First-principles data

As_In defect near the interface between Al2O3 and In-terminated InAs(001) (6.8 Å into the InAs from interface 1, the upper cation-terminated (001) face of InAs against Al2O3, at a site bonded to 4 As) was studied in HISS (remark: one site in one model; the same calculation in HSE06 missed its lab check), where its (+2/+1) charge transition level above the VBM of InAs equals 0.55 eV.